Compound  Symmetry  System  Method  Remark  Result  experiment
thionyl chloride  P21/c, monoclinic  -  HSE06+D3  -  cell volume per atom 26.2 Å^3/atom  -
carbon dioxide  P42/mnm, tetragonal  pressure: 1.5 GPa  revTPSS  -  theoretical lowest direct band-gap energy E_dir 7.534 eV  -
titanium nickel germanide TiNiGe  P4/nmm, tetragonal  -  MACE-MPA-0 (machine-learned potential)  -  formation energy -0.61 eV per atom  -
W-Co-Ru compound WCoRu3  Cm, monoclinic  uniaxially strained by -0.5% along [001]  PBEsol  -  cell volume per atom 13.2 Å^3/atom  -
Ta12SnRh3  Fm-3  -  OFR2  doubtful: it includes the strain energy of another functional's geometry  formation energy -0.22 eV per atom  -
Cd2Bi2O7  C2/m  -  r2SCAN  -  50th-percentile optical transition energy 3.150 eV  -
magnesium cadmium mercury telluride MgCd2HgTe4  P3m1, trigonal  P3m1 ordered phase, 10% dissimilar pairs  BEEF-vdW  -  formation energy -0.45 eV per atom  -
Pd3Ag2Cu2  C2/m  -  HSE06  -  theoretical band gap 0.00 eV  -
WS3  P-421m  -  PBEsol  -  cell volume per atom 25.0 Å^3/atom  -
Bi4As2Te3  P-3m1, trigonal  -  r2SCAN+D3(BJ)  -  cell volume per atom 31.2 Å^3/atom  -
Rh-Ni-Al compound RhNi3Al4  P4/mmm, tetragonal  -  SevenNet-0 (machine-learned potential)  -  Voigt–Reuss–Hill shear modulus 31.63 GPa; E_VRH 89.09 GPa; C11 177.7 GPa; C12 155.9 GPa; C13 152.4 GPa; C33 180.9 GPa  -
Hf2SnS4Se2  P3m1  +0.75% biaxial strain in the (0001) plane  LDA  -  cell volume per atom 22.3 Å^3/atom  -
rubidium lead arsenide RbPbAs  P63mc, hexagonal  -  r2SCAN  -  orientationally averaged effective hole mass (harmonic average) 0.415 m₀  -
Ru-Cu-Al compound RuCuAl4  C2/m, monoclinic  +3% [100] uniaxial strain, lateral dimensions fixed  r2SCAN  -  density of states within about 0.2 eV of the Fermi energy 0.220 states/eV per atom; uniaxial tensile stress (negative in compression) 7.138 GPa  -
strontium bismuth niobium oxide Sr2BiNbO6  C2/m, monoclinic  -  MACE-MPA-0 (machine-learned potential)  -  lowest optical phonon frequency at Γ (imaginary shown as negative) -51.16 cm⁻¹  -
HfWO4  I41md  -  PBEsol  -  formation energy -2.64 eV per atom  -
Cu2MnGeS4  I-42m  +2% biaxial strain in the (001) plane, other dimensions held  PBEsol  -  total magnetic moment per atom 0.62 Bohr magnetons per atom  -
In3GaAs2Sb2  Pmm2, orthorhombic  +3% equibiaxial strain in (001)  PBEsol  -  cell volume per atom 30.6 Å^3/atom  -
hafnium tin selenide HfSn4Se10  P-3m1, trigonal  -  rev-vdW-DF2  -  orientationally averaged effective hole mass (harmonic average) 0.589 m₀  -
calcium zirconate  P4/mbm, tetragonal  -  PBEsol  -  lowest optical phonon frequency at Γ (imaginary shown as negative) -117.2 cm⁻¹; average electronic part of the relative permittivity 4.713; strong-absorption onset (α = 10 μm⁻¹) 4.186 eV; optical reflectivity at a wavelength of 589 nm 15.21 %; index of refraction n for 589 nm light 2.279; Im(ñ) at 589 nm 0.000  CaZrO3 (orthorhombic perovskite, Pnma): refractive index = 2.05 (at 589 nm, least principal value)
monoclinic copper germanium sulfide  Cc, monoclinic  -3% equibiaxial strain in (100)  PBEsol  -  avg. in-plane stress (+ = tension) -5.263 GPa; orientationally averaged effective hole mass (harmonic average) 0.356 m₀  -
V5Mn6Si  Cmmm  -  PBEsol  -  density of states within about 0.4 eV of the Fermi energy 0.611 states/eV per atom; spin polarization around the Fermi energy -13.52 %; largest atomic spin magnetic moment 0.248 μ_B  -
Co-Zn-Al compound CoZnAl2  Cmcm, orthorhombic  -  LDA  -  density of states within about 0.2 eV of the Fermi energy 0.539 states/eV per atom; spin polarization around the Fermi energy -1.37 %; largest atomic spin magnetic moment 0.129 μ_B  -
InVO4  Cmcm  -  AM05  -  electron effective mass m* 2.13 m₀  -
Y-Pt-Ga-Sn compound Y4Pt4GaSn  P4/mbm, tetragonal  -  r2SCAN  -  density of states within about 0.4 eV of the Fermi energy 0.527 states/eV per atom; E − E(P4/m ordering) -1.394 meV/atom  -
Pb3Zn4Te7  Cm  -  WC  -  theoretical band gap 0.93 eV  -
In3Al2N2As3  R3m  +2.4% biaxial strain in the (0001) plane, other dimensions held  SevenNet-0 (machine-learned potential)  -  total energy per atom referenced to zero strain 11.30 meV/atom; avg. in-plane stress (+ = tension) 3.388 GPa  -
C38H40Cl6N6O2S2  P-1, triclinic  -  DD-r2SCANH  -  theoretical band gap 1.27 eV  -
Fe-Pt-Ni compound FePt3Ni4  Immm, orthorhombic  -  LDA  -  density of states within about 0.2 eV of the Fermi energy 1.244 states/eV per atom; spin polarization around the Fermi energy -51.52 %; largest atomic spin magnetic moment 2.991 μ_B  -
lead cadmium selenide Pb3CdSe4  Amm2, orthorhombic  pressure: 4 GPa  r2SCAN+rVV10  -  cell volume per atom 25.3 Å^3/atom  -
C5H13N3O3  P-1  +2% biaxial strain in the (001) plane  rev-vdW-DF2  doubtful  electron effective mass m* 6.45 m₀  -
Mn-Co-Al compound Mn3CoAl4  P4/mmm, tetragonal  -  MACE-MPA-0 (machine-learned potential)  without LO-TO splitting  highest optical phonon frequency at Γ 320 cm⁻¹  -